Computed values

formula	symmetry	case	theory	remark	result
amorphous In-Ga-Zn oxide (In:Ga:Zn = 1:3:2)	-	O atom (bonded to 2 In and 1 Ga; to 2 In, 1 Ga and 1 Zn without the defect; 2.85 Å from the defect) at interstitial H (charge +1; as a hydroxyl; nearest metals Zn at 2.4 Å, Zn at 2.5 Å, Ga at 2.6 Å, Zn at 2.7 Å and In at 2.7 Å)	LAK on r2SCAN geometries	such values missed their lab check; a learned potential made the glass	quadrupole coupling C_Q of ¹⁷O 3.55 MHz
pair of neutral Si and Ag atoms in vacuum	-	most stable electronic state found, plus sign indicates excess positive charge on the Ag side	scalar-relativistic r2SCAN	-	dipole moment (0.2 Å apart) -0.18 D; dipole moment (0.25 Å apart) -1.25 D; dipole moment (0.3 Å apart) -0.88 D; dipole moment (0.35 Å apart) 0.13 D; dipole moment (0.4 Å apart) 0.04 D; dipole moment (0.45 Å apart) 0.34 D
the reaction AlCpI2* → AlI2* + (Cp)* on Al/Ni-terminated NiAl(110)	-	-	r2SCAN+rVV10//rev-vdW-DF2	this method puts whole depositions too far uphill	reaction energy (each species adsorbed separately) -0.23 eV
the gas-phase dissociative electron attachment e⁻ + AsCl2(OtBu) → AsCl2 + OtBu⁻	-	-	PBE0-D3(BJ)//ωB97X-D3(BJ)	not checked against measurements	thermochemical threshold energy at 0 K 1.32 eV
Sr in place of Hf at the 180° domain wall on (010) in polar orthorhombic (Pca21) HfO2	-	with the tetragonal pattern kept and the polar layers in register, charge -2, defect at (0, 0, 0) of the non-polar parent's cell, one defect per 53 Å² of wall	PBEsol on r2SCAN+rVV10 geometries	not checked against measurements; uncorrected for its images' field, which can attract the wall	size of its energy difference between the two domains 0.000 eV
4H-SiC	No. 186	Co interstitial defect (Co(i)), spin state with total moment 1 μB for defect charge 0 and 0 μB for defect charge -1	HSE06	one charge is never the lowest (negative U); such energies were too low in their lab check	vertical emission energy if radiative (electron capture at charge 0) 0.76 eV; vertical photoionization energy (electron release from charge -1) 1.45 eV; vertical emission energy if radiative (hole capture at charge -1) 1.69 eV; vertical photoionization energy (hole release from charge 0) 2.38 eV
polar orthorhombic (Pca21) HfO2 with Ce on 25% of the cation sites	-	stress-free, one quasi-random Hf24Ce8O64 cell, single domain, axis 1 the long one and 3 along the polarization as counted from fluorite	r2SCAN+rVV10	not checked against measurements	elastic constant C11 345 GPa; elastic constant C22 391 GPa; elastic constant C33 382 GPa; elastic constant C23 147 GPa; elastic constant C13 127 GPa; elastic constant C12 151 GPa
non-defect Hf-O bond near the interface of a-InGa3Zn2O8 covered by a-HfO2	-	3.0 Å into the amorphous HfO2 from interface 1, total charge 0, reaction: Hf-O + H2O → Hf-OH + H-O	r2SCAN + transition-state theory with a kT/h prefactor	one path at one site in one model; a route with other bond changes is lower; may include a change elsewhere in the stack; the reactants have a lower arrangement; not checked against measurements	log10 of the zero-point-corrected forward rate per second (at 125 °C) -0.8; log10 of the zero-point-corrected forward rate per second (at 400 °C) 5.0
Al	No. 225	Cd replacing Al at the peak of the γ-surface path for a 1/6[11-2] displacement on (111)	RPBE on r2SCAN geometries	not checked against measurements	segregation energy (on the site nearest the fault plane, negative if bound) -0.063 eV
VN	P-6m2	dissolved W, rich limits set by the pure elements or spontaneous vacancies, ignoring other compounds	optB86b-vdW on r2SCAN geometries	the same calculation in r2SCAN missed its lab check	equilibrium activation energy of diffusion by V vacancies, from its most stable site (V-rich) 7.77 eV; equilibrium activation energy of diffusion by V vacancies, from its most stable site (N-rich) 5.04 eV
reaction Ru(dmbd)(CO)3* + O* → Ru(dmbd)(CO)2* + CO2* on Ru(0001)	-	dmbd: 2,3-dimethylbutadiene	rev-vdW-DF2	this method missed its lab check; a ligand is bound by another atom than usual; only an estimate, as no saddle converged	activation barrier from the separately adsorbed reactants 1.85 eV
bare W(110) slab	-	trimethylaluminium adsorbed on a full inhibitor layer of aniline (bound by aniline → C6H6N* + ½ H2; 2.0 per nm²), surface cell area 1.48 nm², p = 10 Pa	transition-state theory on r2SCAN+rVV10	not checked against measurements; with estimated vibrations	log10 of the equilibrium fractional coverage by the intact molecule, ignoring reactions (250 °C) -0.5
intermediate in the aqueous cleavage of the Ge-F bond of [GeF4-F]⁻ by water (helped by HF)	-	3 further explicit waters, etchant at 1 mol/L, associative path; at this point: adduct	ωB97M-V/SMD//B3LYP-D4	-	Ge-F Wiberg bond order (bond to the leaving group) 0.48; intrinsic atomic orbital charge on the central Ge 1.88 e; intrinsic atomic orbital charge on the leaving F -0.60 e; Ge-O Wiberg bond order (new bond) 0.43
RuSi	Pm-3m	O trapped at a vacancy of Si, O next to 1 Si	r2SCAN+rVV10 on rescaled r2SCAN geometries	not checked against measurements	binding energy of interstitial O to the vacancy (positive if they attract, without zero-point energy) 1.13 eV; binding energy of interstitial O to the vacancy (positive if they attract, with zero-point energy from r2SCAN) 1.12 eV
pair of neutral Rh and Xe atoms in vacuum	-	lowest electronic state found, classical scattering, repulsive part of the potential, vs. center-of-mass energy	scalar-relativistic r2SCAN	not checked against measurements	momentum-transfer cross section (at 100 eV) 5.40 Å²; momentum-transfer cross section (at 300 eV) 3.54 Å²; momentum-transfer cross section (at 1000 eV) 2.00 Å²; momentum-transfer cross section (at 3000 eV) 1.08 Å²
multilayer MoS2 (layers: 5, stacking: AbA BaB AcA CbC BcB)	-	stacking listed bottom to top, anions in uppercase	r2SCAN+rVV10	not checked against measurements	valence band maximum relative to the vacuum above (at Γ) -5.562 eV; share of the valence band maximum on layer 1 from the bottom 1 %; share of the valence band maximum on layer 2 from the bottom 12 %; share of the valence band maximum on layer 3 from the bottom 35 %; share of the valence band maximum on layer 4 from the bottom 41 %; share of the valence band maximum on layer 5 from the bottom 11 %
the reaction Si2H6* + I* → SiH3SiH2* + HI* on Si-terminated Mo3Si(110)	-	-	rev-vdW-DF2	-	Si-H distance in the transition state (breaking bond) 4.22 Å; H-I distance in the transition state (forming bond) 1.64 Å; magnitude of the transition state's imaginary frequency (rigid slab) 113 cm-1; net Bader charge on the adsorbate in the transition state -0.23 e; zero-point correction to the forward barrier -0.07 eV
OSiO on Si-terminated NiSi2(111)	-	-	r2SCAN+rVV10//rev-vdW-DF2	the same calculation in rev-vdW-DF2 missed its lab check	formation energy (against H2O(g), SiH4(g) and H2(g)) -2.90 eV
gaseous S2	-	name: disulfur	ωB97M-V//ωB97X-D3(BJ)	the singlet is spin-contaminated, so the true gap is probably about twice this	electronic energy of the singlet relative to the triplet 0.27 eV
previously adsorbate-free (110) face of rutile-structure SnO2 in which 2 chlorine atoms take the place of each of 0.8 oxygen atoms per nm²	-	reaction O(surface) + 2 HCl(g) → 2 Cl(surface) + H2O(g), 1.29 nm^2 surface supercell	RPA@PBEsol//r2SCAN+rVV10	not checked against measurements; sensitive to the slab's thickness	mean reaction energy (from zero up to this coverage) -2.08 eV
surface scission of the Ni–CH3CH(CH3)NCHCHNC(CH3)CH3 bond, Ni(CH3CH(CH3)NCHCHNC(CH3)CH3)* → Ni* + CH3CH(CH3)NCHCHNC(CH3)CH3*, on NiSi(111) with mixed Ni/Si termination	-	-	r2SCAN+rVV10//rev-vdW-DF2	the same calculation in rev-vdW-DF2 missed its lab check; the saddle has no imaginary mode on a rigid slab; the barrier may be far too high, as the path may not begin at the reactant's lowest pose	activation barrier from the adsorbed reactant 0.96 eV
the gas-phase dissociation Zr(NEt2)2 → Zr(NEt2) + NEt2	-	-	B2GP-PLYP-D3(BJ)//ωB97X-D3(BJ)	not checked against measurements; a ground state's spin is unsure	bond dissociation energy at 0 K 3.91 eV
gas-phase reaction Al(N(CH3)2)F2 → AlF2 + N(CH3)2	-	-	ωB97M-V//PBE0-D3(BJ)	not checked against measurements	reaction enthalpy at 298 K 395.3 kJ/mol
tetragonal PbTiO3	P4mm	interstitial C	HSE06	a lower state may be missing; this method missed its lab check	highest stable charge 4 e; lowest stable charge -2 e
inward diffusion of O at the Al-terminated γ-TiAl(110) surface	-	indices of the four-atom cell, 1.5 O atoms/nm², from its most stable site on the surface to that up to 2.15 Å deep	r2SCAN+rVV10 + harmonic transition-state theory on rescaled rev-vdW-DF2 geometries and vibrations	not checked against measurements; the slab may have a lower magnetic state	log10 of the rate constant in s⁻¹ (200 °C) -6.6; log10 of the rate constant in s⁻¹ (300 °C) -3.2; log10 of the rate constant in s⁻¹ (400 °C) -0.8
gas-phase DEA pathway from Hf(NH2)3 to the fragment anion NH2⁻ and its neutral counterpart Hf(NH2)2	-	-	CCSD(T)//ωB97X-D3(BJ)	not checked against measurements; the spin-orbit correction may lower a closed shell slightly too much	thermochemical threshold energy at 0 K 3.46 eV
slab of Si0.5Ge0.5(100)-(2×1) with each dimer atom capped by a single H and HCl subsequently added at an areal density of 2.4 nm⁻²	-	recoil ejection of SiCl3 from the surface, single trajectory, recoil energy 3.928 eV, whole SiCl3 group kicked along the outward surface normal, 1 Si–Ge bond to the surface, group's Si atom 1.08 Å below the topmost atom, 1.22 nm² cell, 0 K	r2SCAN molecular dynamics	-	magnetic moment within the SiCl3's atomic spheres (at 22.79 fs) 0.00 μB; magnetic moment within the SiCl3's atomic spheres (at 46.99 fs) 0.00 μB; magnetic moment within the SiCl3's atomic spheres (at 77.79 fs) 0.00 μB; magnetic moment within the SiCl3's atomic spheres (at 119.59 fs) 0.00 μB; magnetic moment within the SiCl3's atomic spheres (at 185.59 fs) 0.45 μB
gaseous Ir(NH2)	-	name: amidoiridium	CCSD(T)//ωB97X-D3(BJ)	not checked against measurements	adiabatic ionization energy 8.13 eV; adiabatic electron affinity 1.10 eV; anion vertical detachment energy 1.23 eV
SiGe (F-43m) with P replacing 1.56% of the Si atoms (3.7×10²⁰ cm⁻³)	-	ordered alloy supercell, periodic charge-neutral doping, pristine r2SCAN lattice constants, SOC not included	TASK on r2SCAN geometries	the same calculation in HSE06 missed its lab check	theoretical change in the band gap on doping (between the host-like band edges) -0.022 eV
Sc-doped wurtzite AlN with Sc on 16.7% of cation sites	-	(0001) film, +1% biaxial strain, one Al40Sc8N48 SQS, single-domain	LDA	not checked against measurements	elastic constant C11 334 GPa; elastic constant C12 143 GPa; elastic constant C13 129 GPa; elastic constant C33 240 GPa; elastic constant C44 112 GPa
non-crystalline InGaZnO4	-	O atom (bonded to 1 In and 3 Ga; to 1 In and 2 Ga without the defect; 2.72 Å from the defect) at interstitial H (charge -1; as H on metal; nearest metals Ga at 1.7 Å, Zn at 1.8 Å, Ga at 2.9 Å, Zn at 2.9 Å and Ga at 3.2 Å)	LAK on r2SCAN geometries	such values missed their lab check; a learned potential made the glass; usually not the lowest form at this charge	quadrupole coupling C_Q of ¹⁷O -1.25 MHz
Al3 Zr1 (103) surface	No. 139	outer planes as cut: Al/Zr/Al/Al at depths of 0.0/0.5/0.8/1.2 Å, axes: 4.0 × 4.0 × 17.3 Å	rev-vdW-DF2	not checked against measurements	surface energy (at mid-range chemical potentials) 2.0 J/m2; surface energy (Al-poor limit) 2.0 J/m2; surface energy (Al-rich limit) 2.0 J/m2